DFT results

| Formula | Space group | Functional | Remark | Result | measured |
|---|---|---|---|---|---|
| GaAlInAs2P | Cm, No. 8 | HSE06 | - | ρ 4.556 g/cm3; mean nearest-neighbour distance 2.467 Å; a-axis length 21.21 Å; unit-cell edge length b 4.065 Å; unit-cell edge length c 7.032 Å; β (conventional cell) 109.3 ° | - |
| SnCa3Te4 | I-42m, No. 121 | r2SCAN | - | ρ 3.482 g/cm3; mean nearest-neighbour distance 3.069 Å; a-axis length 7.089 Å; unit-cell edge length c 14.22 Å; average distance from the Ca site to its 4 nearest neighbors 3.066 Å | - |
| Cu2LaSi3 | P6/mmm, No. 191 | PBEsol | - | ρ 6.152 g/cm3; mean nearest-neighbour distance 2.578 Å; a-axis length 5.272 Å; unit-cell edge length c 3.927 Å; average distance from the Si site to its 8 nearest neighbors 2.560 Å | - |
| LiBaP | P4/nmm | HSE06 | - | ρ 3.973 g/cm3; mean nearest-neighbour distance 2.856 Å; a-axis length 4.537 Å; unit-cell edge length c 7.118 Å; average distance from the P site to its 4 nearest neighbors 2.687 Å | - |
| AlGaPBi | Cc, No. 9 | HSE06 | - | ρ 5.494 g/cm3; mean nearest-neighbour distance 2.474 Å; a-axis length 8.356 Å; unit-cell edge length b 8.355 Å; unit-cell edge length c 7.168 Å; β (conventional cell) 125.6 ° | - |
| Co6Ru2FeLa3 | C2/m, No. 12 | r2SCAN | - | ρ 7.551 g/cm3; mean nearest-neighbour distance 2.525 Å; a-axis length 7.201 Å; unit-cell edge length b 12.46 Å; unit-cell edge length c 5.580 Å; β (conventional cell) 115.4 ° | - |
| Ga2InN3 | Imm2, No. 44 | r2SCAN | - | ρ 6.485 g/cm3; mean nearest-neighbour distance 1.977 Å; a-axis length 3.281 Å; unit-cell edge length b 9.892 Å; unit-cell edge length c 4.676 Å; average distance from the N site to its 4 nearest neighbors 2.022 Å | - |
| MgZn2Te3 | P-3m1 | r2SCAN | - | ρ 6.073 g/cm3; mean nearest-neighbour distance 2.890 Å; a-axis length 4.096 Å; unit-cell edge length c 10.12 Å; average distance from the Te site to its 6 nearest neighbors 2.905 Å | - |
| MgBaO2 | P4/mmm, No. 123 | r2SCAN | - | ρ 4.821 g/cm3; mean nearest-neighbour distance 2.535 Å; mean Mg–neighbor distance (6 nearest neighbors) 2.555 Å; mean Ba–neighbor distance (6 nearest neighbors) 2.555 Å | - |
| AlInN2 | P-4m2 | r2SCAN | - | ρ 5.514 g/cm3; mean nearest-neighbour distance 1.975 Å; mean Al–neighbor distance (4 nearest neighbors) 1.920 Å; mean In–neighbor distance (4 nearest neighbors) 2.143 Å | - |
| Ag5Co | P4/mmm | PBEsol | - | ρ 10.58 g/cm3; mean nearest-neighbour distance 2.740 Å; a-axis length 2.803 Å; unit-cell edge length c 11.95 Å; average distance from the Ag site to its 12 nearest neighbors 2.827 Å | - |
| ZrTiSn2S2Se6 | Cm | rVV10 | - | ρ 5.048 g/cm3; mean nearest-neighbour distance 2.649 Å; a-axis length 25.09 Å; unit-cell edge length b 3.791 Å; unit-cell edge length c 6.553 Å; β (conventional cell) 105.1 ° | - |
| InLu2YMg2 | P3m1, No. 156 | r2SCAN | - | ρ 6.489 g/cm3; mean nearest-neighbour distance 3.143 Å; a-axis length 5.254 Å; unit-cell edge length c 6.448 Å; mean Y–neighbor distance (8 nearest neighbors) 3.230 Å; mean Lu–neighbor distance (8 nearest neighbors) 3.215 Å | - |
| GaNb | Cmcm, No. 63 | r2SCAN | - | ρ 8.196 g/cm3; mean nearest-neighbour distance 2.540 Å; a-axis length 3.541 Å; unit-cell edge length b 9.929 Å; unit-cell edge length c 3.748 Å; average distance from the Ga site to its 2 nearest neighbors 2.443 Å | - |
| AlTiCeLaO6 | R3, No. 146 | PBEsol | - | ρ 6.588 g/cm3; mean nearest-neighbour distance 2.011 Å; a-axis length 5.479 Å; mean La–neighbor distance (9 nearest neighbors) 2.620 Å; mean Ce–neighbor distance (9 nearest neighbors) 2.614 Å | - |
| ordered Sc0.75Al0.25N | Pmmn, No. 59 | PBEsol | - | ρ 4.320 g/cm3; mean nearest-neighbour distance 2.153 Å; a-axis length 3.077 Å; unit-cell edge length b 4.419 Å; unit-cell edge length c 12.32 Å; average distance from the Al site to its 6 nearest neighbors 2.121 Å | - |
| CaO | P6_3/mmc, No. 194 | r2SCAN | - | ρ 2.816 g/cm3; mean nearest-neighbour distance 2.307 Å; a-axis length 3.996 Å; unit-cell edge length c 4.782 Å; closest interatomic contact involving calcium 2.307 Å | CaO (Fm-3m): density = 3.35 g/cm³ (theoretical density) |
| ordered Cd0.25Zn0.75Se | Pm, No. 6 | r2SCAN | - | ρ 5.359 g/cm3; mean nearest-neighbour distance 2.473 Å; a-axis length 6.704 Å; unit-cell edge length b 4.069 Å; unit-cell edge length c 7.093 Å; β (conventional cell) 90.08 ° | - |
| Rh2PtIr | P2/m, No. 10 | r2SCAN | - | ρ 17.31 g/cm3; mean nearest-neighbour distance 2.716 Å; mean Ir–neighbor distance (12 nearest neighbors) 2.720 Å; mean Pt–neighbor distance (12 nearest neighbors) 2.720 Å | - |
| InNb6Mo | Pm-3, No. 200 | r2SCAN | - | ρ 8.808 g/cm3; mean nearest-neighbour distance 2.629 Å; a-axis length 5.251 Å; average distance from the Mo site to its 12 nearest neighbors 2.914 Å | - |
| Ir2MnTa | I-4m2, No. 119 | r2SCAN | not the ground state | ρ 17.33 g/cm3; mean nearest-neighbour distance 2.690 Å; a-axis length 3.805 Å; unit-cell edge length c 8.214 Å; average distance from the Mn site to its 12 nearest neighbors 2.763 Å | - |
| Sc3YO8 | Cm, No. 8 | HSE06 | - | ρ 4.391 g/cm3; mean nearest-neighbour distance 1.892 Å; a-axis length 12.86 Å; unit-cell edge length b 3.452 Å; unit-cell edge length c 6.609 Å; β (conventional cell) 114.9 ° | - |
| Sn2Ge3Se2Te2S | Cm, No. 8 | PBEsol | - | ρ 5.929 g/cm3; mean nearest-neighbour distance 2.685 Å; a-axis length 12.98 Å; unit-cell edge length b 5.888 Å; unit-cell edge length c 9.188 Å; β (conventional cell) 134.1 ° | - |
| LaLu2Zn | P4mm | PBEsol | - | ρ 8.824 g/cm3; mean nearest-neighbour distance 3.117 Å; a-axis length 3.493 Å; unit-cell edge length c 8.547 Å; Lu-site bond distance averaged over the first neighbor shell 3.383 Å | - |